Crystal, Case, Theory, Remark, Result
α-cristobalite SiO2(101) with 4.9 single silanols per nm², "C atom (in C6H17N3Zr; bonded to 2 H, N and Zr) of the adsorbed product of the step O-Zr(NMe2)3* + O → O-Zr(NMe2)2(NMeCH2)* + OH (earlier: Zr(NMe2)4 binds at O-H and loses NMe2 as HNMe2), coverage 0.61 per nm²", HSE06 ΔSCF on r2SCAN+rVV10 geometries, "not checked against measurements; the product may have lower forms; less sure, as electrons probably drifted into a level that the hole pulls down", C 1s BE shift relative to the average over 8 C atoms with 3 H and one N neighbor in free Zr(NMe2)4 molecules -1.09 eV
hexagonal GaN, "pair made of substitutional boron on the gallium site and substitutional arsenic on the nitrogen site (B_Ga–As_N), charge state +1, Cs symmetry", RPBE at r2SCAN's lattice, -, mean B–N distance (defect B to 3 N neighbours) 1.577 Å
"indium zinc oxide (amorphous, 5 In per 1 Zn)", "In atom (bonded to 6 O; 3.64 Å from the defect) (the lower in coupling of 2 such) at an O vacancy (charge 0; the missing O was bonded to 3 In; nearest metals In at 1.6 Å, In at 1.9 Å, In at 2.1 Å, In at 3.6 Å and In at 3.6 Å)", LAK on r2SCAN geometries, "such values missed their lab check, which had only other elements; a learned potential made the glass", ¹¹⁵In NQCC (C_Q) 124 MHz
"indium zinc oxide (amorphous, 1 In per 2 Zn)", "Zn atom (bonded to 4 O at 1.90 to 2.15 Å), pristine structure from quench run 4", HSE06 on r2SCAN geometries, such values missed their lab check; a learned potential made the glass, electric quadrupole interaction constant C_Q(⁶⁷Zn) 27.6 MHz
F_O defect in a-Ga-Zn-O (Ga/Zn = 2/1), at an O site with original bond lengths of 1.81 and 1.88 Å (Ga–O) and 1.99 Å (Zn–O), hybrid DFT (HSE06), a learned potential made the glass; not checked against measurements; one site in one model; includes a lasting rearrangement of the glass, "Fermi level, counted upwards from the conduction band minimum, at which the ion takes two electrons and parts into a neutral O vacancy and a distant ion (charge +1) -0.04 eV"
CF-for-S substitution in a suspended 2H-WS2 monolayer, -, r2SCAN+rVV10, not checked against measurements, "formation energy when neutral (from graphite, F2 gas and α-S) 0.62 eV"
bare In0.5Ga0.5As(110), "surface As atom (bonded to 2 Ga and In, and to Si of the adsorbate; 0.5 Å below the adsorbate-free surface's top heavy atom) beside reacted SiH2Cl2 (split into ClH2Si (on As) and Cl (on Ga)), coverage 0.69 per nm²", r2SCAN on r2SCAN+rVV10 geometries, the alloy is an ordered stand-in; other products may be lower, Bader charge on As in the ground state -0.90 e; q_Bader(As) with the core hole (hole charge included) -0.97 e
dissociation of adsorbed SiH2Cl2 into SiH2Cl* and Cl* on the Ni/Si-terminated (111) surface of NiSi at an EtCp precoverage of 1.9 nm⁻², surface cell area 1.54 nm², harmonic transition-state theory on RPBE//rev-vdW-DF2, "an adsorbed state may be short-lived; only an estimate, as no saddle converged; the reactant is unbound in this method, so this means little", log10 of the forward rate coefficient in s⁻¹ at 200 °C 10.1; log10 of the forward rate coefficient in s⁻¹ at 300 °C 10.3; log10 of the forward rate coefficient in s⁻¹ at 400 °C 10.5